Simulation summary

additional H atom in a-Ti42C17N41, in one cell, at the most stable site, with nearby atoms N 1.02, C 2.06, N 2.11 Å away, without zero-point energy
functional: PBEsol on rescaled r²SCAN geometries
remark: not checked against measurements; a learned potential made the glass
solution energy E_sol at the lowest-energy site (per atom, referenced to H2 gas): -0.71 eV